Computed values

| Formula | Symmetry | Method | Remark | Result |
|---|---|---|---|---|
| C10H12N2O6SZn | C2/c | r2SCAN+rVV10 | - | stiffness coefficient c46 -1.5 GPa |
| BaO₆PtSr₂ | P2₁/c | DFT (r2SCAN) | - | stiffness coefficient c44 32.0 GPa; stiffness coefficient c55 36.8 GPa; stiffness coefficient c66 33.4 GPa; stiffness coefficient c15 -0.1 GPa; stiffness coefficient c25 -13.2 GPa; stiffness coefficient c35 8.9 GPa |
| Cl₉HgK₃Mn₂ | P3̄m1 | hybrid DFT (HSE06) | - | theoretical energy band gap 2.8 eV |
| Ti4InGe7 | I-4m2 | DFT (r2SCAN) | - | σ_abs/V for a small spherical nanoparticle in water at λ = 400–700 nm 9.4 μm²/μm³; σ_abs/V for a small spherical nanoparticle in water at λ = 700–1350 nm 3.4 μm²/μm³ |
| ordered Ta₀.₂₅Nb₀.₇₅Mo | Pmmm | DFT (r2SCAN) | metallic, and in good metals electrons carry most of the heat | carrier thermal conductivity at room temperature according to the Wiedemann–Franz law 150 W/m-K; B/G ratio 2.93; longitudinal speed of sound 5.65 km/s; shear-wave speed cs 2.74 km/s; Debye velocity 3.07 km/s; Debye temperature θD 358 K; κL,min 0.95 W/m-K |
| Cl₃HgV | P1̄ | r2SCAN+U+rVV10 | - | maximum ρλ over the transport axes 521 ×10⁻¹⁶ Ω m²; degree of transport spin polarisation -30 % |
| K₄Nb₂O₂₃Si₈ | P1̄ | DFT (r2SCAN) | - | energy spacing of the two uppermost valence bands 0.02 eV |
| ClI₂Tl₃ | C2/c | r2SCAN+rVV10 | - | hull distance 40 meV atom⁻¹; cohesive energy per atom 2.73 eV per atom; density 6.52 g/cm3; DFT+SOC formation energy -0.764 eV per atom |
| Sc2NiGe2 | C2/m | DFT (r2SCAN) | - | nickel electric field gradient (Vzz) -2.24 ×10²¹ V/m²; η of the EFG at Ni 0.86; abs(CQ) for Ni 8.77 MHz; highest Ni NQR frequency 4.90 MHz |
| Cl₈NpRb₂ | P1̄ | r2SCAN+rVV10 | - | electron effective mass m* 14.00 m₀ |
| HgIn₄Te₃ | Pmn2₁ | r2SCAN+rVV10 | metallic, and in good metals electrons carry most of the heat | B/G ratio 4.11; longitudinal speed of sound 2.65 km/s; shear-wave speed cs 1.14 km/s; Debye velocity 1.28 km/s; Debye temperature θD 114 K; κL,min 0.25 W/m-K |
| Ce₂OS₂ | Pnma | DFT (r2SCAN) | - | conduction-band density-of-states effective mass 0.80 m₀; effective density of states in the conduction band at room temperature 1.8e+19 per cm³; energy separation to the next conduction band of the same spin 0.00 eV; absolute energy difference between the majority- and minority-spin conduction band edges 0.32 eV; m*_DOS,h 22 m₀; hole effective density of states (Nv) at room temperature 2.6e+21 per cm³ |
| IrPtZn4Ge2 | P-6m2 | DFT (r2SCAN) | - | ⟨ε2^inter⟩ (800–2500 nm) 23 |
| Co₃FeMo₂ | P6₃/mmc | DFT (r2SCAN) | - | maximum ρλ over the transport axes 12.8 ×10⁻¹⁶ Ω m²; degree of transport spin polarisation 28 % |
| CaZnO2 | Pnma | r2SCAN + spin-orbit coupling | - | valence-band spin splitting Δv 0.00 meV; spin-splitting parameter α of the valence band 0.00 eV Å; spin splitting of the conduction band 0.00 meV; linear spin-splitting coefficient of the conduction band 0.00 eV Å |
| C13H20O2 | Cc | r2SCAN+rVV10 | - | hull distance 128 meV atom⁻¹; cohesive energy per atom 4.56 eV per atom; density 1.21 g/cm3 |